According to r²SCAN+rVV10, Li2PaI8 (space group #12) has a 6d-projected local density of states at the Fermi level per eV per protactinium atom of 0.001, a 5f-projected local density of states at the Fermi level per eV per protactinium atom of 0.94 and a 5p-projected local density of states at the Fermi level per eV per iodine atom of 0.077.
At the r²SCAN+rVV10 level, TlAg2RuBr8 (space group P2/m) shows a 6s-projected local density of states at the Fermi level per eV per thallium atom of 0.007, a 6p-projected local density of states at the Fermi level per eV per thallium atom of 0.003, a 4d-projected local density of states at the Fermi level per eV per silver atom of 0.20, a 4d-projected local density of states at the Fermi level per eV per ruthenium atom of 1.41 and a 4p-projected local density of states at the Fermi level per eV per bromine atom of 0.17.
According to DFT (r2SCAN), Rh3Cu7 (space group #12) has a 4d-projected local density of states at the Fermi level per eV per rhodium atom of 1.80 and a 3d-projected local density of states at the Fermi level per eV per copper atom of 0.38.
According to DFT (r2SCAN), CoRh6Zn (space group #12) has a 3d-projected local density of states at the Fermi level per eV per cobalt atom of 1.28, a 4d-projected local density of states at the Fermi level per eV per rhodium atom of 0.77 and a 3d-projected local density of states at the Fermi level per eV per zinc atom of 0.020.
At the DFT (r2SCAN) level, LaEu3Si4 (space group #25) shows a 5d-projected local density of states at the Fermi level per eV per lanthanum atom of 0.50, a 4f-projected local density of states at the Fermi level per eV per lanthanum atom of 0.047, a 5d-projected local density of states at the Fermi level per eV per europium atom of 0.50, a 4f-projected local density of states at the Fermi level per eV per europium atom of 0.62 and a 3p-projected local density of states at the Fermi level per eV per silicon atom of 0.14.
At the DFT (r2SCAN) level, Sc6SbSe2S3 (space group #12) shows a 3d-projected local density of states at the Fermi level per eV per scandium atom of 0.75, a 5s-projected local density of states at the Fermi level per eV per antimony atom of 0.004, a 5p-projected local density of states at the Fermi level per eV per antimony atom of 0.12, a 4p-projected local density of states at the Fermi level per eV per selenium atom of 0.059 and a 3p-projected local density of states at the Fermi level per eV per sulfur atom of 0.036.
At the DFT (r2SCAN) level, Pd6AgAu2 (space group #12) shows a 4d-projected local density of states at the Fermi level per eV per palladium atom of 1.23, a 4d-projected local density of states at the Fermi level per eV per silver atom of 0.091 and a 5d-projected local density of states at the Fermi level per eV per gold atom of 0.30.
According to DFT (r2SCAN), Sc2Cu2Ge3 (space group #63) has a 3d-projected local density of states at the Fermi level per eV per scandium atom of 0.51, a 3d-projected local density of states at the Fermi level per eV per copper atom of 0.070, a 4s-projected local density of states at the Fermi level per eV per germanium atom of 0.015 and a 4p-projected local density of states at the Fermi level per eV per germanium atom of 0.16.
According to r²SCAN+U+rVV10, Li2AgMnBr6 (space group #1) has a 4d-projected local density of states at the Fermi level per eV per silver atom of 0.39, a 3d-projected local density of states at the Fermi level per eV per manganese atom of 0.16 and a 4p-projected local density of states at the Fermi level per eV per bromine atom of 0.22.
According to DFT (r2SCAN), delta-YH2 has a 4d-projected local density of states at the Fermi level per eV per yttrium atom of 0.59 and a 1s-projected local density of states at the Fermi level per eV per hydrogen atom of 0.005.
According to DFT (r2SCAN), SrLa2Rh9 (space group #166) has a 4d-projected local density of states at the Fermi level per eV per strontium atom of 0.27, a 5d-projected local density of states at the Fermi level per eV per lanthanum atom of 0.23, a 4f-projected local density of states at the Fermi level per eV per lanthanum atom of 0.045 and a 4d-projected local density of states at the Fermi level per eV per rhodium atom of 1.13.
At the DFT (r2SCAN) level, Sc6NbIn5 (space group #65) shows a 3d-projected local density of states at the Fermi level per eV per scandium atom of 0.93, a 4d-projected local density of states at the Fermi level per eV per niobium atom of 1.28, a 5s-projected local density of states at the Fermi level per eV per indium atom of 0.018 and a 5p-projected local density of states at the Fermi level per eV per indium atom of 0.29.
According to DFT (r2SCAN), BaCu2Ga2 (space group C2/c) has a 5d-projected local density of states at the Fermi level per eV per barium atom of 0.44, a 3d-projected local density of states at the Fermi level per eV per copper atom of 0.069, a 4s-projected local density of states at the Fermi level per eV per gallium atom of 0.029 and a 4p-projected local density of states at the Fermi level per eV per gallium atom of 0.34.
At the r²SCAN+rVV10 level, Rh2Bi5 (space group #15) shows a 4d-projected local density of states at the Fermi level per eV per rhodium atom of 0.58, a 6s-projected local density of states at the Fermi level per eV per bismuth atom of 0.054 and a 6p-projected local density of states at the Fermi level per eV per bismuth atom of 0.40.
According to r²SCAN+U, Tl3NpI8 (space group #21) has a 6s-projected local density of states at the Fermi level per eV per thallium atom of 0.37, a 6p-projected local density of states at the Fermi level per eV per thallium atom of 0.085, a 6d-projected local density of states at the Fermi level per eV per neptunium atom of 0.098, a 5f-projected local density of states at the Fermi level per eV per neptunium atom of 0.11 and a 5p-projected local density of states at the Fermi level per eV per iodine atom of 0.31.
At the DFT (r2SCAN) level, TaW2Mo5 (space group #139) shows a 5d-projected local density of states at the Fermi level per eV per tantalum atom of 0.23, a 5d-projected local density of states at the Fermi level per eV per tungsten atom of 0.29 and a 4d-projected local density of states at the Fermi level per eV per molybdenum atom of 0.48.
At the DFT (r2SCAN) level, CeNdN2 (space group #166) shows a 5d-projected local density of states at the Fermi level per eV per cerium atom of 0.16, a 4f-projected local density of states at the Fermi level per eV per cerium atom of 1.50, a 5d-projected local density of states at the Fermi level per eV per neodymium atom of 0.33 and a 2p-projected local density of states at the Fermi level per eV per nitrogen atom of 0.035.
At the DFT (r2SCAN) level, Ni3Pt2 (space group #11) shows a 3d-projected local density of states at the Fermi level per eV per nickel atom of 0.75 and a 5d-projected local density of states at the Fermi level per eV per platinum atom of 0.58.
At the DFT (r2SCAN) level, TiCoRhGe (space group F-43m) shows a 3d-projected local density of states at the Fermi level per eV per titanium atom of 0.26, a 3d-projected local density of states at the Fermi level per eV per cobalt atom of 0.059, a 4d-projected local density of states at the Fermi level per eV per rhodium atom of 0.11, a 4s-projected local density of states at the Fermi level per eV per germanium atom of 0.003 and a 4p-projected local density of states at the Fermi level per eV per germanium atom of 0.041.
At the DFT (r2SCAN) level, Ca2RhAl3 (space group #194) shows a 3d-projected local density of states at the Fermi level per eV per calcium atom of 0.35, a 4d-projected local density of states at the Fermi level per eV per rhodium atom of 0.40 and a 3p-projected local density of states at the Fermi level per eV per aluminum atom of 0.50.
According to DFT (r2SCAN), CaAgIn (space group Imm2) has a 3d-projected local density of states at the Fermi level per eV per calcium atom of 0.41, a 4d-projected local density of states at the Fermi level per eV per silver atom of 0.051, a 5s-projected local density of states at the Fermi level per eV per indium atom of 0.042 and a 5p-projected local density of states at the Fermi level per eV per indium atom of 0.81.
At the r²SCAN+U level, Y4Ni3FeO12 (space group #2) shows a 4d-projected local density of states at the Fermi level per eV per yttrium atom of 0.015, a 3d-projected local density of states at the Fermi level per eV per nickel atom of 0.17, a 3d-projected local density of states at the Fermi level per eV per iron atom of 0.16 and a 2p-projected local density of states at the Fermi level per eV per oxygen atom of 0.14.
According to DFT (r2SCAN), Y4CuAl12 (space group #229) has a 4d-projected local density of states at the Fermi level per eV per yttrium atom of 0.48, a 3d-projected local density of states at the Fermi level per eV per copper atom of 0.073 and a 3p-projected local density of states at the Fermi level per eV per aluminum atom of 0.19.
At the DFT (r2SCAN) level, Y5Mg4Ga (space group #123) shows a 4d-projected local density of states at the Fermi level per eV per yttrium atom of 1.05, a 4s-projected local density of states at the Fermi level per eV per gallium atom of 0.018 and a 4p-projected local density of states at the Fermi level per eV per gallium atom of 0.31.
At the r²SCAN+rVV10 level, KNaPo5 (space group #8) shows a 6p-projected local density of states at the Fermi level per eV per polonium atom of 0.15.
According to DFT (r2SCAN), MgZn6Ga6 (space group P6/mmm) has a 3d-projected local density of states at the Fermi level per eV per zinc atom of 0.013, a 4s-projected local density of states at the Fermi level per eV per gallium atom of 0.12 and a 4p-projected local density of states at the Fermi level per eV per gallium atom of 0.30.
According to r²SCAN+rVV10, Sr2GaSnBi (space group #59) has a 4d-projected local density of states at the Fermi level per eV per strontium atom of 0.15, a 4s-projected local density of states at the Fermi level per eV per gallium atom of 0.006, a 4p-projected local density of states at the Fermi level per eV per gallium atom of 0.29, a 5s-projected local density of states at the Fermi level per eV per tin atom of 0.009, a 5p-projected local density of states at the Fermi level per eV per tin atom of 0.098 and a 6s-projected local density of states at the Fermi level per eV per bismuth atom of 0.001.
According to DFT (r2SCAN), La7Zn (space group #225) has a 5d-projected local density of states at the Fermi level per eV per lanthanum atom of 0.96, a 4f-projected local density of states at the Fermi level per eV per lanthanum atom of 0.12 and a 3d-projected local density of states at the Fermi level per eV per zinc atom of 0.010.
According to r²SCAN+rVV10, CoTiSe4 (space group #10) has a 3d-projected local density of states at the Fermi level per eV per cobalt atom of 0.77, a 3d-projected local density of states at the Fermi level per eV per titanium atom of 0.26 and a 4p-projected local density of states at the Fermi level per eV per selenium atom of 0.41.
According to DFT (r2SCAN), MoNi2Rh (space group #119) has a 4d-projected local density of states at the Fermi level per eV per molybdenum atom of 1.01, a 3d-projected local density of states at the Fermi level per eV per nickel atom of 0.67 and a 4d-projected local density of states at the Fermi level per eV per rhodium atom of 0.51.
At the DFT (r2SCAN) level, AgGa8 (space group #139) shows a 4d-projected local density of states at the Fermi level per eV per silver atom of 0.062, a 4s-projected local density of states at the Fermi level per eV per gallium atom of 0.13 and a 4p-projected local density of states at the Fermi level per eV per gallium atom of 0.24.
According to DFT (r2SCAN), Sr2Ni2Ge (space group #15) has a 4d-projected local density of states at the Fermi level per eV per strontium atom of 0.41, a 3d-projected local density of states at the Fermi level per eV per nickel atom of 0.54, a 4s-projected local density of states at the Fermi level per eV per germanium atom of 0.024 and a 4p-projected local density of states at the Fermi level per eV per germanium atom of 0.74.